At the hybrid DFT (HSE06) level, interstitial N next to interstitial N in wurtzite AlN (space group P63mc) (in its lowest form at each charge) (remark: not checked against measurements) shows a (+2/+1) charge transition level above the VBM at -1.5% hydrostatic volume change of 2.099 eV, a (+2/+1) charge transition level above the VBM at +1.5% hydrostatic volume change of 2.102 eV, a CTL (+2/+1) referenced to the valence band edge, -2% in-plane biaxial strain on (001) of 2.276 eV, a CTL (+2/+1) referenced to the valence band edge, +2% in-plane biaxial strain on (001) of 1.913 eV, a Fermi level above E<sub>V</sub> at which the stable charge state changes between +2 and +1, for the lowest-energy defect orientation at -1% strain under uniaxial stress along [100] of 2.098 eV and a Fermi level above E<sub>V</sub> at which the stable charge state changes between +2 and +1, for the lowest-energy defect orientation at +1% strain under uniaxial stress along [100] of 2.038 eV.
At the hybrid DFT (HSE06) level, Rh<sub>Ga</sub> in β-Ga<sub>2</sub>O<sub>3</sub> (lowest formation energy configuration for each q) (remark: the supercell may bias an open shell's anisotropy; not checked against measurements) shows a (+1/0) charge transition level above the VBM at -1.5% hydrostatic volume change of 1.530 eV, a (+1/0) charge transition level above the VBM at +1.5% hydrostatic volume change of 1.499 eV, a CTL (+1/0) referenced to the valence band edge, -2% in-plane biaxial strain on (001) of 1.562 eV, a CTL (+1/0) referenced to the valence band edge, +2% in-plane biaxial strain on (001) of 1.373 eV, a CTL (+1/0) referenced to the valence band edge at -1% strain, uniaxial loading along [100] of 1.532 eV and a CTL (+1/0) referenced to the valence band edge at +1% strain, uniaxial loading along [100] of 1.495 eV.
According to hybrid DFT (HSE06), Mg<sub>i</sub> in Si-I (lowest formation energy configuration for each q) has a (+2/+1) charge transition level above the VBM at -1.5% hydrostatic volume change of 0.892 eV, a (+2/+1) charge transition level above the VBM at +1.5% hydrostatic volume change of 0.921 eV, a CTL (+2/+1) referenced to the valence band edge, -2% in-plane biaxial strain on (001) of 0.727 eV, a CTL (+2/+1) referenced to the valence band edge, +2% in-plane biaxial strain on (001) of 0.672 eV, a CTL (+2/+1) referenced to the valence band edge at -1% strain, uniaxial loading along [110] of 0.818 eV and a CTL (+2/+1) referenced to the valence band edge at +1% strain, uniaxial loading along [110] of 0.845 eV.
At the hybrid DFT (HSE06) level, a F<sub>i</sub>-F<sub>i</sub> pair in 4H-SiC (lowest formation energy configuration for each q) (remark: the pair may not be bound; not checked against measurements) shows a (0/-2) charge transition level above the VBM at -1.5% hydrostatic volume change of 2.019 eV, a (0/-2) charge transition level above the VBM at +1.5% hydrostatic volume change of 1.997 eV, a CTL (0/-2) referenced to the valence band edge, -2% in-plane biaxial strain on (001) of 1.837 eV, a CTL (0/-2) referenced to the valence band edge, +2% in-plane biaxial strain on (001) of 1.992 eV, a Fermi level above E<sub>V</sub> at which the stable charge state changes between 0 and -2, for the lowest-energy defect orientation at -1% strain under uniaxial stress along [100] of 1.986 eV and a Fermi level above E<sub>V</sub> at which the stable charge state changes between 0 and -2, for the lowest-energy defect orientation at +1% strain under uniaxial stress along [100] of 2.022 eV.
At the hybrid DFT (HSE06) level, N on O's site next to interstitial F in InGaZnO4 (space group P2/m) (with its cations ordered, in its lowest form at each charge) (remark: the pair may not be bound; the supercell may bias an open shell's anisotropy; its two charges lie on unlike sites or axes; not checked against measurements) shows a (-1/-2) charge transition level above the VBM at -1.5% hydrostatic volume change of 2.530 eV, a (-1/-2) charge transition level above the VBM at +1.5% hydrostatic volume change of 2.542 eV, a CTL (-1/-2) referenced to the valence band edge, -2% in-plane biaxial strain on (001) of 2.626 eV, a CTL (-1/-2) referenced to the valence band edge, +2% in-plane biaxial strain on (001) of 2.418 eV, a CTL (-1/-2) referenced to the valence band edge at -1% strain, uniaxial loading along [100] of 2.551 eV and a CTL (-1/-2) referenced to the valence band edge at +1% strain, uniaxial loading along [100] of 2.520 eV.
At the hybrid DFT (HSE06) level, C on O's site next to N on O's site in monoclinic HfO2 (space group P21/c) (in its lowest form at each charge) (remark: the supercell may bias an open shell's anisotropy; not checked against measurements) shows a (+3/+2) charge transition level above the VBM at -1.5% hydrostatic volume change of 2.819 eV, a (+3/+2) charge transition level above the VBM at +1.5% hydrostatic volume change of 2.921 eV, a CTL (+3/+2) referenced to the valence band edge, -2% in-plane biaxial strain on (001) of 2.854 eV, a CTL (+3/+2) referenced to the valence band edge, +2% in-plane biaxial strain on (001) of 2.950 eV, a CTL (+3/+2) referenced to the valence band edge at -1% strain, uniaxial loading along [100] of 2.899 eV and a CTL (+3/+2) referenced to the valence band edge at +1% strain, uniaxial loading along [100] of 2.826 eV.